Q: What does RPBE//rev-vdW-DF2 give for CH3C(CH3)NCCH2 adsorbed on NiSi(111) exposing both Ni and Si atoms (remark: the same calculation in rev-vdW-DF2 missed its lab check)?
A: The formation energy relative to CH4(g), NH3(g) and H2(g) is 6.33 eV.

Q: What does r2SCAN+rVV10//rev-vdW-DF2 give for MoO(CH3)Cl3* on Mo(321) (remark: the same calculation in rev-vdW-DF2 missed its lab check; some starts fell apart, so it may be short-lived)?
A: The formation energy relative to Mo(s), CH4(g), HCl(g), H2O(g) and H2(g) is -6.68 eV.

Task: estimate the rev-vdW-DF2//r2SCAN+rVV10 result for the removal of one surface atom as ZnCl2(g) on initially bare amorphous InGaZnO4, after replacing 7.7 O per nm² by 2 Cl each (1.16 nm² cell) (remark: not checked against measurements; a rebuilt layer, which a real surface needn't reach; an upper bound; one patch of a glass that a learned potential made).
Answer: E_rem, lowest value among the sites found, any ligands sourced from the surface 1.12 eV

Q: What does ωB97X-D3(BJ) give for gaseous ReMe3⁻ (quartet, anion of: trimethylrhenium)?
A: The center-to-ligand d_min(Re–C) is 2.119 Å, the max. central atom-ligand distance d(Re-C) is 2.186 Å, the C-Re-C bond angle (min.) is 83 ° and the widest C–Re–C angle is 141 °.

Task: estimate the LDA result for a single CuInP2S6-type layer of CuInP2S6 (at -2% biaxial strain, in a form with the mobile ion in the middle plane, moved towards the other metal, on the polar form's lattice) (remark: not checked against measurements).
Answer: total-energy difference E_tot − E_tot(polar) 166.15 meV per 10-atom cell

Q: What does r2SCAN+rVV10 give for Pca21-phase Hf0.5Zr0.5O2 doped with 6.25% Al and 3.12% Ge (cation-site basis) and containing 1.56% compensating O vacancies (O-site basis) (zero stress, one Zr15Hf14Al2GeO63 SQS supercell, coherent switching, oxygen moving across the cation planes, Pbcm pathway)?
A: The saddle-point volume per cation site is 32.29 Å³ and the calculated bandgap (at the transition state) is 3.69 eV.

Q: What does r2SCAN give for the Si vacancy on Si-terminated R-3m CaSi2(0001) (ideal cut, lowest-energy termination) (remark: not checked against measurements; this ideal face wouldn't be stable in equilibrium)?
A: The Vineyard prefactor is 77 THz and the magnitude of the imaginary frequency at the saddle point is 3.9 THz.

Q: What does r2SCAN+rVV10 give for the reaction Si-C + HCl → Si-Cl + H-C of one molecule with one Si-C bond in Si32C16O48H32 model of organosilicate glass (SiCOH) in which one bridge in four is CH2 (single site chosen for a low-energy transition state: bond length 1.87 Å, Si under attack with 2 O and 2 C neighbors, departing C with 2 H and 2 Si neighbors and angles to the bond of 108°, 108° and 120°) (remark: not checked against measurements; the glass is a bond-switching model)?
A: The reactant complex energy with respect to the isolated molecule and the empty glass is -0.32 eV.

Q: What does r2SCAN+rVV10 give for 3-hexyne adsorbed on bare RuO2(110) (molecularly adsorbed at 0.85 per nm²) (remark: the slab's magnetism is unchecked; the slab's magnetism is probably much exaggerated)?
A: The shortest C-O bond length between adsorbate and surface is 1.36 Å and the maximum change in C–C bond length upon adsorption is 0.178 Å.

Q: What does PBEsol give for a 3-atom Ru cluster on Ir(111) (unreacted with the surface) (remark: the same calculation in r2SCAN+rVV10 missed its lab check; its magnetic state differs between methods)?
A: The energy of the heaped or upright form less the flat-lying form is 2.11 eV.

Task: estimate the one-shot HSE06 on r2SCAN+rVV10 orbitals and geometries result for a vacuum-separated Hf0.5Zr0.5O2 (101) slab containing 8 cation planes and constructed from the non-centrosymmetric orthorhombic structure (space group Pca2_1) (c-axis polarization, plane-by-plane Hf/Zr alternation, 2 extra F⁻ on the + surface and as many F in place of O on the − surface per 37 Å² cell) (remark: not checked against measurements; it may have no barrier to the lower form; only metastable).
Answer: Δ(E_vac − E_VBM) relative to the bare film (bulk VBM, mean of the two faces) 0.06 eV

Task: estimate the transition-state theory on HSE06-D3(BJ)//r2SCAN+rVV10 result for the reaction Si-H* + aniline → Si-NHPh* + H2 on β-phase Si3N4 (0001) facet with areal densities [Si-H] = 6.0 nm⁻² and [NH] = 6.0 nm⁻² (in-plane cell area 1.50 nm², pressure of the gas 10 Pa) (remark: r2SCAN+rVV10 missed its lab check on sticking probabilities).
Answer: log10 of the site-normalized net reaction rate in s⁻¹ at 150 °C, with competing channels neglected -19.5, log10 of the site-normalized net reaction rate in s⁻¹ at 250 °C, with competing channels neglected -15.9, log10 of the site-normalized net reaction rate in s⁻¹ at 350 °C, with competing channels neglected -13.4 and log10 of the site-normalized net reaction rate in s⁻¹ at 450 °C, with competing channels neglected -11.6

Task: estimate the PBEsol on HSE06 geometries result for V_{Ge} in diamond-cubic Ge in No. 227 (at the measured lattice, charge -3, spin 1/2, about C1 symmetry, nucleus: Ge with 3 Ge at 2.49 to 2.54 Å, 3.19 Å from the atom with the most spin) (remark: probably depends on the cell's size; sensitive to the k-mesh; the isotropic part lacks core polarization).
Answer: isotropic component of the germanium-73 hyperfine tensor -92.6 MHz and ⁷³Ge dipolar hyperfine constant T (A∥ = a_iso + 2T) -2.98 MHz

Q: What does RPBE-D3//r2SCAN+rVV10 give for TiCl4 adsorbed on bare Si0.5Ge0.5(100), with buckled dimers (p(2×2)) (coverage 0.82 per nm², intact) (remark: the same calculation in r2SCAN+rVV10 missed its lab check; partly dissociated, with a bond stretched by over 18%; one random arrangement of the alloy; at best metastable, as a reacted form is lower in r2SCAN+rVV10)?
A: The adsorption energy E_ads (negative = exothermic) is -0.85 eV.

Task: estimate the r2SCAN on HSE06 geometries result for Ga_{Si} in alpha-quartz SiO2 in No. 154 (charge +1, spin 1, about C1 symmetry, nucleus: Si with 4 O at 1.58 to 1.69 Å, 1.69 Å from the atom with the most spin, the lower in isotropic coupling's size of 2 such) (remark: HSE06, which gave the structure, may spread the hole too far).
Answer: ∫(ρ↑ − ρ↓) dV over the atom's Voronoi cell -0.016 electrons

Task: estimate the RPBE//r2SCAN+rVV10 result for the reaction Al(NMe2)2* + F* → Al vacancy + AlF(NMe2)2(g) at a top Al atom (originally bonded to 3 F and 3 O) on fluorinated α-Al2O3(0001), θ(F) = 10.2 nm⁻² (1.37 nm² supercell with the surface rebuilt) (remark: not checked against measurements; the starting site has a lower form; the surface has many rebuilt forms, and lower ones may exist).
Answer: desorption energy of the volatile etch product 3.33 eV

Task: estimate the RPBE ΔSCF on r2SCAN+rVV10 geometries result for an F atom (bonded to C) of intact adsorbed CF on clean (110)-oriented NiAl surface (1.08 nm⁻² coverage) (remark: not checked against measurements; at best metastable, as a reacted form is lower).
Answer: F 1s binding energy shift relative to F bonded to H in gas-phase HF (work function of the adsorbate-free surface added) -4.79 eV

Q: What does optB88-vdW//r2SCAN+rVV10 give for the reaction Ru(dmbd)(CO)3 → Ru(dmbd)(CO)2* + CO (Ru(dmbd)(CO)3 = tricarbonyl(2,3-dimethylbutadiene)ruthenium) on a-MoO3 with 4.1 OH/nm² (Mo native oxide model) (A = 1.46 nm² per cell) (remark: r2SCAN+rVV10 missed its lab check on barriers; an approximate top, which may be no true saddle; its electronic state is in doubt; one patch of a glass that a learned potential made)?
A: The TS energy relative to separated reactants is -0.16 eV.

Q: What does scalar-relativistic CCSD(T) give for a two-atom system of uncharged Cl and Pb in free space (b = 0 trajectory on the lowest electronic state found, as a function of relative translational energy) (remark: not checked against measurements)?
A: The classical turning point at 300 eV is 0.867 Å, the classical turning point at 1000 eV is 0.625 Å and the classical turning point at 3000 eV is 0.4356 Å.

Q: What does HSE06 on r2SCAN+rVV10 geometries give for P42/nmc tetragonal ZrO2:(La,F), La on 12.5% of cation sites, F on 6.25% of anion sites (cell and ions relaxed to zero stress, single Zr28La4O60F4 SQS cell) (remark: not checked against measurements; the tetragonal cell is distorted, and is tetragonal only on average)?
A: The calculated bandgap (counting any defect levels) is 5.58 eV.

Task: estimate the PBE0-D3(BJ)//ωB97X-D3(BJ) result for the gas-phase dissociative ionization e⁻ + SnCl4(thf) → SnCl3(thf) + Cl⁺ + 2 e⁻ (thf: tetrahydrofuran) (remark: not checked against measurements).
Answer: thermochemical threshold at 0 K 16.34 eV

Task: estimate the r2SCAN+rVV10 result for the etch step *GaCl + HCl(g) → *GaCl-Cl + H (on 1 N) (HCl splitting its H-Cl bond) on GaN(0001), with three Cl for every four top Ga atoms (N site with initial N–Ga bond lengths of 1.93, 1.94, 1.95 and 1.98 Å, cell area 1.05 nm²) (remark: not checked against measurements; a higher saddle may lie on the way; a lower path may exist; the polar slab has an unscreened field; the saddle covers only a later part of the step).
Answer: intrinsic barrier from the adsorbed state 2.03 eV, TS energy relative to separated reactants 1.83 eV and effective activation energy E_a,eff (largest uphill climb from any state to a later one) 2.03 eV

Task: estimate the transition-state theory on HSE06-D3(BJ)//r2SCAN+rVV10 result for the reaction O-H* + MoO2Cl2 → O-MoO2Cl* + HCl on hydroxylated monoclinic ZrO2(-111), with 4.5 bridging OH per nm² (1.33 nm² cell, gas at 10 Pa) (remark: r2SCAN+rVV10 missed its lab check on sticking probabilities; a higher saddle may lie on the way; includes a rearrangement of the surface; the saddle covers only part of the step).
Answer: Arrhenius activation energy for reaction from the adsorbed state (250 °C) 0.56 eV and log10(k/s⁻¹) from the adsorbed state at 250 °C 7.0

Task: estimate the PBE0-D3(BJ)//ωB97X-D3(BJ) result for the gas-phase dissociative ionization e⁻ + BaO → Ba⁺ + O + 2 e⁻ (remark: not checked against measurements).
Answer: thermochemical threshold at 0 K 10.83 eV

Task: estimate the HSE06 (relaxed in HSE06) result for interstitial hydrogen in amorphous indium gallium oxide (In:Ga = 1:2) (180-atom model no. 4) (remark: a learned potential made the glass; the activation energy is too high, to judge by measurements).
Answer: long-range migration barrier from the lowest-energy site, charge state +1 1.57 eV

Task: estimate the r2SCAN + T-matrix and Boltzmann transport result for Mn on C's site in 4H-SiC (4H polytype, quasi-cubic (k) C site, charge +2, 3 unpaired electrons, Mn relaxed off the site, like an interstitial beside a vacancy, no free-carrier scattering, 1e20 defects/cm³) (remark: this method missed its lab check on dopants that give free carriers; the defect's scattering is probably a little low; leaves out scattering by the defect's spin or reorientation).
Answer: avg. phonon-defect scattering rate (ΔIFC only, f = 2 THz) 0.52 ns⁻¹, avg. phonon-defect scattering rate (ΔIFC only, f = 3 THz) 3.9 ns⁻¹, avg. phonon-defect scattering rate (ΔIFC only, f = 4 THz) 28 ns⁻¹, avg. phonon-defect scattering rate (ΔIFC only, f = 6 THz) 110 ns⁻¹, avg. phonon-defect scattering rate (ΔIFC only, f = 8 THz) 180 ns⁻¹ and avg. phonon-defect scattering rate (ΔIFC only, f = 12 THz) 160 ns⁻¹

Task: estimate the ωB97M-V//ωB97X-D3(BJ) result for the gas-phase dissociation InMe(nPr)⁻ → In(nPr)⁻ + CH3 (remark: not checked against measurements).
Answer: dissociation energy D_0 2.26 eV

Q: What does rev-vdW-DF2 give for the reaction Co(PF3)* → Co* + PF3* on Co/Si-terminated CoSi(100) precovered with 15.4 Si per nm² (in-plane cell area 1.17 nm²) (remark: this method puts whole depositions too far uphill; the surface itself rearranges; the layer rearranges into a higher form than its reference, and a lower one may exist)?
A: The reaction energy at infinite separation of the adsorbed species is 0.51 eV.

Q: What does r2SCAN+rVV10 give for SiH3(NiPr2)/β-Ga2O3(010) (clean surface) (molecularly adsorbed at 0.73 per nm²) (remark: not checked against measurements; partly dissociated, with a bond stretched by over 18%; the surface is metastable, as it has a lower form; at best metastable, as a reacted form is lower in r2SCAN+rVV10)?
A: The adsorption energy E_ads (negative = exothermic) is -1.91 eV.

Task: estimate the PBE0-D3(BJ)//ωB97X-D3(BJ) result for the Zn(CF3)⁻ + CF3 channel of dissociative attachment to Zn(CF3)2 in the gas phase (remark: not checked against measurements).
Answer: thermochemical threshold at 0 K 1.21 eV

Task: estimate the HSE06 (relaxed in HSE06) result for interstitial H in a non-crystalline In-Ga-Zn mixed oxide (In:Ga:Zn = 5:1:3 by moles of metal) (168-atom model no. 6) (remark: a learned potential made the glass; not checked against measurements; the RPA puts such levels lower in energy).
Answer: (+1/-1) transition level below the conduction band minimum (most stable site for each charge state, hydride only for charge -1) -1.22 eV and thermodynamic (+1/-1) level measured downwards from the conduction band minimum, with the site optimized separately for each charge state -0.89 eV

Q: What does r2SCAN+rVV10 give for RuCp2 adsorbed on hydroxylated monoclinic HfO2(-111), with 2.3 terminal OH and 2.3 bridging OH per nm² (molecularly adsorbed at 0.76 per nm²)?
A: The Q_Bader(adsorbate), net is 0.04 e and the vacuum level shift upon adsorption is -0.42 eV.